DFT results

crystal	space group	system	method	remark	result
skutterudite BaPt<sub>4</sub>Ge<sub>12</sub>	-	-	DFT-LDA	-	near-Fermi-level density of states (DOS, window half-width ≈ 0.4 eV) 0.494 states/eV per atom
trigonal ZrTi<sub>2</sub>SnS<sub>8</sub>	P3m1, No. 156	Se<sub>S</sub> (site 2 of 8), 1 in 24	optB88-vdW	doubtful: it includes the strain energy of another functional's geometry	ΔE<sub>sub</sub> 0.6 eV